DFT results

AlGa2PAs2 (I-4m2); HSE06; calculated minimum vertical band gap 2.246 eV
AlBNP (P3m1), under biaxial strain of +0.75% in the (0001) plane; HSE06; calculated minimum vertical band gap 2.249 eV
Sr2ZrTiO6 (C2/m); HSE06; calculated minimum vertical band gap 4.200 eV
Cs2PoBrCl5 (I4mm), under biaxial strain of +3% in the (100) plane; rev-vdW-DF2; calculated minimum vertical band gap 3.284 eV
RaNa4P2 (R-3m), -3% uniaxial deformation along [1-100]; N12-SX; calculated minimum vertical band gap 1.378 eV; E_strained − E_unstrained 4.904 meV atom⁻¹; axial stress under uniaxial loading (tensile positive) -2.017 GPa
Al2GaIn3P6 (Pmm2); GW (G0W0 from r²SCAN); calculated minimum vertical band gap 2.401 eV
CsCa2NaCl6 (R3), in the NaSr2CsCl6 lattice; DD-RSH-CAM; calculated minimum vertical band gap 8.613 eV
MgCd2HgS4 (Pm); RS-DDH; calculated minimum vertical band gap 2.393 eV